SevenNet-l3i5 (machine-learned potential) gives NiRhCu₃ (space group Imm2, No. 44) a shear modulus (Hill average) of 49.93 GPa, a Young's modulus (Hill average) of 135.9 GPa, a Poisson's ratio (Hill average) of 0.361, a longitudinal speed of sound in a polycrystal of 4.911 km/s, a transverse speed of sound in a polycrystal of 2.289 km/s and an elastic Debye temperature of 332.6 K.
r2SCAN meta-GGA predicts that Li₅PTe (space group P4/mmm, No. 123) has an elastic constant C13 of 21.74 GPa, an elastic constant C33 of 62.07 GPa, an elastic constant C44 of 43.81 GPa, a Poisson's ratio (Hill average) of 0.166, a longitudinal speed of sound in a polycrystal of 5.300 km/s and a transverse speed of sound in a polycrystal of 3.355 km/s.
r2SCAN meta-GGA gives Sr₆CSeCl₆ (space group P4/mmm, No. 123) a formation energy of -2.08 eV per atom.
HSE06 hybrid DFT predicts that In2AgAu3Sn3 (space group P3m1) has a volume of 23.7 Å³ per atom.